Simulation summary

Calculations on Cs2Tl2Br3Cl3 (No. 42) (+1.6% uniaxial strain along [010]) with MACE-MPA-0 (machine-learned potential) yield a strain energy of 0.676 meV per atom and a σ (uniaxial, tension positive) of 0.336 GPa. Calculations on La5AgPb3 (No. 193) (+2.4% biaxial strain in the (10-10) plane, other dimensions held) with DFT (PBE) yield a strain energy of 10.76 meV per atom and a mean biaxial stress (tension positive) of 2.129 GPa.